formula	system	method	remark	gas-phase electronic contribution to the activation free energy at 25 °C [kJ mol⁻¹]	implicit solvation contribution to the free energy barrier at 25 °C [kJ mol⁻¹]	contribution of the zero-point energy change to the free energy of activation at 25 °C [kJ mol⁻¹]	thermal enthalpy correction to ΔG‡ (excluding ZPE) at 25 °C [kJ mol⁻¹]	entropic component of the activation free energy (−TΔS, 25 °C) [kJ mol⁻¹]
breaking of the silicon-silicon bond in SiH(SiH3)2-SiH3 (a molecular model of silicon) by the F⁻ ion in water	3 extra explicit H2O, [etchant] = 1 M, associative pathway	ωB97M-V/SMD//B3LYP-D4	this method missed its lab check	-26.5	85.6	-5.1	-1.5	57.2